Boltzmann equation in r²SCAN predicts that LuRhO<sub>3</sub> perovskite (temperature: 300) has a r2SCAN BTE mode-averaged phonon linewidth normalized by frequency at 300 K of 14.3 %.